| Formula | Symmetry | Functional | V/N [Å³ per atom] |
|---|---|---|---|
| YCuAg₃Zn₂ | Fmm2 | GGA-PBEsol | 17 |